| formula | symmetry | case | method | remark | result |
|---|---|---|---|---|---|
| adsorbate-free Al(111) | - | intact adsorbed TiCl4, adsorption density 0.91 nm⁻² | r2SCAN on r2SCAN+rVV10 geometries | - | work function with the adsorbate 4.97 eV |
| a-SiC:H with 42 at.% H (modeled as Si40C44H60) | - | one NO molecule | r2SCAN on r2SCAN+rVV10 geometries | not checked against measurements; the glass is a bond-switching model; the search can miss sites where the gas takes an electron or reacts; for the intact gas, which may also react with the glass; in some cells the gas is partly an ion, which semilocal DFT favours, or the barrier is only a lower bound for its path, or a lower path may be missing, or what the saddle joins is unconfirmed, or the top is approximate, as no saddle converged | barrier to permeation (highest point of the easiest path through the glass, relative to the free gas, median over 5 cells) 1.54 eV; barrier to diffusion (highest point of the easiest path through the glass, relative to the lowest site, median over 5 cells) 1.51 eV |
| atomic H on the Cu(100) surface | - | 1.7 H atoms/nm², most stable site | rev-vdW-DF2 | - | largest displacement of a host atom 0.06 Å; strain energy of the host lattice 0.04 eV |
| pair of neutral Sr and Rh atoms in vacuum | - | lowest state identified, spin-unrestricted SCF | scalar-relativistic r2SCAN | - | expectation value of S² (0.3 Å apart) 0.75; expectation value of S² (0.35 Å apart) 0.75; expectation value of S² (0.4 Å apart) 1.76; expectation value of S² (0.45 Å apart) 3.75; expectation value of S² (0.5 Å apart) 0.76; expectation value of S² (0.6 Å apart) 0.75 |
| zinc-blende CdTe | F-43m | Zn on Cd's site, neutral, 1e20 defects/cm³ | r2SCAN + T-matrix and Boltzmann transport | this method missed its lab check; a lower structure may have been missed; this charge state may not be the stable one | reduction of the lattice thermal conductivity at 300 K 8.8 %; added thermal resistivity at 300 K 16 m K/kW |
| gas-phase release of a singly charged hydrogen cation from MoHF3⁺ to form MoF3 | - | - | ωB97M-V//ωB97X-D3(BJ) | not checked against measurements | dissociation energy at 0 K 6.33 eV |
| O in place of one Pd atom in the top plane of the Pd(100) surface | - | O relaxes off the site | r2SCAN+rVV10 on rescaled rev-vdW-DF2 geometries | the same calculation in rev-vdW-DF2 missed its lab check on pure metals | substitution energy (O taken from gaseous H2O minus H2, Pd returned to solid Pd) 1.48 eV; segregation energy (from the like site 3.9 Å deep, negative if this site is favored) -1.83 eV |
| clean (010) surface of orthorhombic NiSi (Pnma, b < a and b < c) | - | aniline adsorbed, 1.13 nm² supercell | transition-state theory on r2SCAN+rVV10 | not checked against measurements; the slab has a lower form | Arrhenius activation energy of molecular desorption (250 °C) 2.25 eV; log10 of the prefactor of molecular desorption in s⁻¹ (250 °C) 20.1; log10 of the rate constant of molecular desorption in s⁻¹ (150 °C) -6.7; log10 of the rate constant of molecular desorption in s⁻¹ (250 °C) -1.5; log10 of the rate constant of molecular desorption in s⁻¹ (350 °C) 1.9; log10 of the rate constant of molecular desorption in s⁻¹ (450 °C) 4.4 |
| SiI3N(C(CH3)(NCH(CH3)2))(CH(CH3)2)* → iPr-amd* + SiI3* on the Ni-terminated δ-Ni2Si(100) surface (axes b < a < c) | - | iPr-amd: N,N'-diisopropylacetamidinate | harmonic transition-state theory on RPBE//rev-vdW-DF2 | the path may rise further; only an estimate, as no saddle converged; further bonds break past the saddle | log10 of the backward rate constant in s⁻¹ (300 °C, per site at unit coverages) -6.9; log10 of the reaction probability per collision from the gas (300 °C) -13.5 |
| In-Ga-Zn oxide (amorphous, 2:1:1 metal atomic ratio) | - | O atom (bonded to 2 In, 1 Ga and 1 Zn; 3.32 Å from the defect) at an O vacancy (charge 0; the missing O was bonded to 1 In and 2 Ga; nearest metals Ga at 1.6 Å, Ga at 1.6 Å, In at 2.1 Å, Zn at 3.2 Å and In at 3.2 Å) | LAK on r2SCAN geometries | such values missed their lab check; a learned potential made the glass | quadrupole coupling C_Q of ¹⁷O -2.41 MHz |
| a-InGaZnO4 obtained at a quenching rate of 3 K ps⁻¹ | - | O atom (neighbours Zn at 1.86 Å (which has 4 O), In at 2.06 Å (6 O), In at 2.09 Å (6 O)), pristine, quenched model 1, 1 eV broadening, energies calibrated against the measured ZnO peak | LAK with a full core hole on r2SCAN geometries | not checked against measurements; a learned potential made the glass | peak cross-section of the O K-edge absorption (1st of 4 peaks) 1.11 Mb; peak cross-section of the O K-edge absorption (2nd of 4 peaks) 0.61 Mb; peak cross-section of the O K-edge absorption (3rd of 4 peaks) 0.55 Mb; peak cross-section of the O K-edge absorption (4th of 4 peaks) 0.47 Mb |
| In-Ga-Zn oxide (amorphous, 2:2:1 metal atomic ratio) | - | O atom (bonded to 1 In, 1 Ga and 1 Zn; 3.27 Å from the defect) at interstitial H (charge -1; as a hydroxyl; nearest metals Zn at 2.5 Å, In at 2.7 Å, Zn at 2.7 Å, In at 3.0 Å and Ga at 3.1 Å) | LAK on r2SCAN geometries | such values missed their lab check; a learned potential made the glass; metals trap two of the electrons, and in HSE06 such forms are almost never as stable as charge +1 | quadrupole coupling C_Q of ¹⁷O 2.66 MHz |
| CsC8 | P6/mmm, No. 191 | after r2SCAN structural relaxation | r²SCAN | - | mean Fermi velocity 6.86 ×10⁵ m/s |
| the reaction 3 Rh(C2H4)2Cp(g) + 4/3 Si3H8(g) → Rh3Si4(s) + 3 CpH(g) + 6 C2H4(g) + 23/6 H2(g) | - | - | optB88-vdW//rev-vdW-DF2 | this method missed its lab check, putting depositions too far uphill | electronic reaction energy -4.55 eV; reaction free energy with each gas at 1 bar (200 °C) -10.14 eV; reaction free energy with each gas at 1 bar (300 °C) -11.23 eV; reaction free energy with each gas at 1 bar (400 °C) -12.31 eV |
| aqueous [Cu(C3H6NO2)(H2O)4]⁺ ion | - | octahedral, doublet, ligand bound by 1 amine N and 1 carboxyl O; ligand, in any protonation state: β-alaninate | ωB97M-V/SMD//B3LYP-D4 with 12 explicit outer waters | - | total intrinsic atomic orbital charge on the outer waters 0.22 e |
| an isolated pair of neutral Se and Kr atoms | - | lowest electronic state found, relative to the separate atoms | scalar-relativistic LDA | not checked against measurements | interaction energy (2.2 Å apart) 0.609 eV; interaction energy (2.4 Å apart) 0.322 eV; interaction energy (2.6 Å apart) 0.263 eV; interaction energy (2.8 Å apart) 0.008 eV; interaction energy (3 Å apart) -0.088 eV; interaction energy (3.25 Å apart) -0.110 eV |
| the reaction CH3CCCCH2* → CH3CC* + CH2C* on Al/Rh-terminated RhAl(110) | - | - | rev-vdW-DF2 | this method missed its lab check | activation barrier from the adsorbed reactant 1.35 eV |
| baddeleyite (ZrO2) | - | Cu_Zr | DD-RSH-CAM | less sure for a partly filled d or f shell; the carriers may be the host's own; a charge may not be stable; this method missed its lab check | transition level above valence band (+3/+1) 0.83 eV; transition level below conduction band (+3/+1) 5.46 eV |
| CsCl-type RuSi | Pm-3m | - | r²SCAN | not checked against measurements | share of the Fermi surface area (closed electron pockets) 71 %; share of the Fermi surface area (closed hole pockets) 28 % |
| the aqueous cleavage of the Si-O bond of SiF3-OSi(NH2)3 (a cluster model of silicon oxynitride) by OH⁻ | - | 3 further explicit waters, etchant at 1 mol/L, an alternative to the lowest path found, associative path | ωB97M-V/C-PCM//B3LYP-D4 | this method missed its lab check | Gibbs energy barrier at 25 °C (largest rise from the reactants or any minimum reached first) 61.7 kJ/mol |
| adsorbate-free W(110) | - | C atom (bonded to H and 2 C, and to 2 W of the surface; one of 2 alike) of intact adsorbed (2,4-dimethylpentadienyl)(ethylcyclopentadienyl)ruthenium, adsorption density 0.88 nm⁻² | PBEsol ΔSCF on r2SCAN+rVV10 geometries | its lab check passed, but had no case like this; partly dissociated, with a bond stretched by over 18% | core-level C 1s binding energy (from the Fermi level, calibrated to one measured line) 284.51 eV |
| bixbyite In2O3 | - | Pb_In, 24d site, 6-fold O coordination, mean distance 2.19 Å | r²SCAN | - | unpaired electrons (charge +1) 0.0; unpaired electrons (charge 0) 1 |
| C | Fd-3m | interstitial C next to interstitial H, charge +1, Cs symmetry, atom: the defect's C, with 1 H and 3 C as neighbours | r²SCAN | - | on-site force constant (stiffest axis, with all other atoms held) 95.9 eV/Å²; on-site force constant (middle axis, with all other atoms held) 69.5 eV/Å²; on-site force constant (softest axis, with all other atoms held) 50.3 eV/Å² |
| e + TeO2Br2 → O + TeOBr2+ + 2e (dissociative ionization, gas phase) | - | - | CCSD(T)//ωB97X-D3(BJ) | not checked against measurements | thermochemical threshold energy at 0 K 12.28 eV |
| pair of neutral S and Te atoms in vacuum | - | lowest electronic state located, positive if the negative end points away from Te | scalar-relativistic r2SCAN | - | dipole moment (1.3 Å apart) -0.50 D; dipole moment (1.4 Å apart) -0.38 D; dipole moment (1.5 Å apart) -0.15 D; dipole moment (1.6 Å apart) 0.12 D; dipole moment (1.8 Å apart) 0.68 D; dipole moment (2 Å apart) 1.14 D |
| amorphous In-Ga-Zn oxide (In:Ga:Zn = 1:3:2) | - | O atom (neighbours Ga at 1.80 Å (which has 4 O), Zn at 1.96 Å (4 O), Zn at 2.00 Å (4 O)), defect-free, quenched sample 4, 1 eV broadening, energy scale calibrated to ZnO's measured peak | r2SCAN with a full core hole | such values missed their lab check; a learned potential made the glass | onset of the O K-edge absorption (where the cross-section reaches 0.25 Mb) 532.06 eV; centroid of the O K-edge absorption (over 528 to 548 eV) 538.57 eV; peak energy of the O K-edge absorption (1st of 4 peaks) 535.4 eV; peak energy of the O K-edge absorption (2nd of 4 peaks) 539.3 eV; peak energy of the O K-edge absorption (3rd of 4 peaks) 542.0 eV; peak energy of the O K-edge absorption (4th of 4 peaks) 544.9 eV |
| aqueous ligand substitution [MoO2(OH)2(H2O)] + C2H6O2 → [MoO2(C2H5O2)(OH)(H2O)] + H2O | - | ligand, in any protonation state: ethylene glycol | DLPNO-CCSD(T)/CBS//B3LYP-D4 plus ωB97M-V/SMD solvation with no outer waters | not checked against measurements, and ωB97M-V/SMD's mean absolute error on binding constants is 8.1 log units | log10 of the equilibrium constant at 25 °C 3.0 |
| TiSi2 | Fddd, No. 70 | S_Si, a shortest, b intermediate, c longest | GGA-PBEsol | not checked against measurements | formation energy relative to that of S's most stable site (extreme Ti-rich limit, where a native defect costs no energy) 0.00 eV; formation energy relative to that of S's most stable site (extreme Si-rich limit, where a native defect costs no energy) 0.00 eV; formation energy relative to that of S's most stable site (chemical potentials midway between their two extremes) 0.00 eV |
| the reaction MoO2Cl2* + H* → MoO2Cl* + HCl* on Mo(321) | - | - | r2SCAN+rVV10//rev-vdW-DF2 | this method puts whole depositions too far uphill | reaction energy (each species adsorbed separately) 2.34 eV |
| amorphous Ga-Zn-O with Ga:Zn = 5:1 | - | O atom (bonded to 2 Ga and 1 Zn; 3.01 Å from the defect) at an O vacancy (charge +2; the missing O was bonded to 2 Ga and 2 Zn; nearest metals Ga at 2.2 Å, Ga at 2.4 Å, Zn at 2.5 Å, Zn at 2.7 Å and Ga at 3.0 Å) | HSE06 on r2SCAN geometries | such values missed their lab check; a learned potential made the glass; includes a lasting rearrangement of the glass | quadrupole coupling C_Q of ¹⁷O -5.61 MHz |
| CH3NN on Pt(111) | - | - | rev-vdW-DF2 | - | shortest bond from adsorbate N to surface Pt 1.98 Å; C-H bond length within the adsorbate 1.10 Å; C-N bond length within the adsorbate 1.47 Å; N-N bond length within the adsorbate 1.23 Å |
| GaN | - | Ti_i, charge +3, spin 1/2, about Cs symmetry, nucleus: Ti with 6 N at 1.83 to 2.68 Å and 5 Ga at 2.46 to 2.58 Å, part of the defect and with the most spin | PBEsol on HSE06 geometries | not checked against measurements | quadrupole coupling eQVzz/h of ⁴⁷Ti 15.6 MHz |